With LDA, we obtain for Al₄Se₃S (Cm) a harmonic average of the effective mass of holes over crystal directions of 0.429 mₑ.

With PBE, we obtain for LiScF₄ (lithium scandium tetrafluoride) (R3̄m) (on the lattice of LiGaF4) (remark: doubtful) a harmonic average of the effective mass of holes over crystal directions of 2.381 mₑ.

Calculations on CdMgSSe (P3m1) (+1.5% biaxial strain in the (11-20) plane) with rSCAN yield a harmonic average of the effective mass of holes over crystal directions of 0.474 mₑ.

With RPBE, we obtain for AlVO4 (I41/a) a harmonic average of the effective mass of holes over crystal directions of 1.500 mₑ.

Calculations on Zr₆TiGeO₁₆ (C2) (-3.6% biaxial strain in the (001) plane) with PBE yield a harmonic average of the effective mass of holes over crystal directions of 2.022 mₑ, a strain energy of 20.74 meV per atom and a half-trace of the in-plane stress tensor (compression negative) of -8.731 GPa.

With PBE, we obtain for Na₄GeCS₆ (Cm) a harmonic average of the effective mass of holes over crystal directions of 2.898 mₑ.

Calculations on Sn₄S₂TeSe (Pm) with optB88-vdW yield a harmonic average of the effective mass of holes over crystal directions of 0.623 mₑ.

Calculations on Sn₃SiO₈ (R3̄) with vdW-DF2 yield a harmonic average of the effective mass of holes over crystal directions of 2.531 mₑ.

With PBE, we obtain for Cd₅ZnSSe₅ (Cm) (+2.4% uniaxial strain along [010], other dimensions held) a harmonic average of the effective mass of holes over crystal directions of 0.212 mₑ, a strain energy of 3.097 meV per atom and a uniaxial stress (tension positive) of 1.696 GPa.

With WC, we obtain for Ag₂Mg₂CS (P4mm) a harmonic average of the effective mass of holes over crystal directions of 0.263 mₑ.

Calculations on NaAsF4 (R-3m) with rev-vdW-DF2 yield a harmonic average of the effective mass of holes over crystal directions of 3.601 mₑ.

Calculations on M'-yttrium tantalate (P2/c) (+0.5% biaxial strain in the (100) plane) with TPSS yield a harmonic average of the effective mass of holes over crystal directions of 1.880 mₑ.

Calculations on ScAlN₂ (Cm) with LDA yield a harmonic average of the effective mass of holes over crystal directions of 0.471 mₑ.

With PBEsol, we obtain for BaTiO3 (Amm2) (remark: doubtful) a harmonic average of the effective mass of holes over crystal directions of 1.150 mₑ.

Calculations on LaYLu₂O₆ (Pm) (+2% uniaxial strain along [100], other dimensions held) with PBEsol yield a harmonic average of the effective mass of holes over crystal directions of 1.067 mₑ, a strain energy of 2.610 meV per atom and a uniaxial stress (tension positive) of 3.381 GPa.

Calculations on PbSi₄C₅ (I4̄) with PBEsol yield a harmonic average of the effective mass of holes over crystal directions of 0.485 mₑ.

With PBE+D3(BJ), we obtain for MgZnNBr (R3m) (at 1 GPa) a harmonic average of the effective mass of holes over crystal directions of 0.671 mₑ.

With PBEsol, we obtain for BaAl2HfO6 (R32) a harmonic average of the effective mass of holes over crystal directions of 1.088 mₑ.

Calculations on CdCl₂ (cadmium chloride) (P4₂/mnm) with LDA yield a harmonic average of the effective mass of holes over crystal directions of 1.606 mₑ.

Calculations on alpha-quartz-type carbon dioxide (at 5 GPa) with PBEsol yield a harmonic average of the effective mass of holes over crystal directions of 1.701 mₑ.

Calculations on SnSi4C5 (R3m) with PBE yield a harmonic average of the effective mass of holes over crystal directions of 0.606 mₑ, a G_VRH of 150.4 GPa, an E_VRH of 356.2 GPa, a second-order elastic constant C11 of 405.1 GPa and a second-order elastic constant C12 of 93.99 GPa.

With PBE, we obtain for zincblende indium phosphide (F4̄3m) (+2.4% biaxial strain in the (001) plane, other dimensions held) a harmonic average of the effective mass of holes over crystal directions of 0.076 mₑ. Experimentally, unstrained InP (F-43m) has a hole mass of 0.56 m_e (300 K).

With PBE, we obtain for KBiTi₂O₆ (Fm3̄m) (at 2 GPa) (remark: doubtful) a harmonic average of the effective mass of holes over crystal directions of 1.428 mₑ.

Calculations on TiSi₂C₃ (P3m1) (-4.5% biaxial strain in the (0001) plane) with GLLB-SC yield a harmonic average of the effective mass of holes over crystal directions of 0.795 mₑ.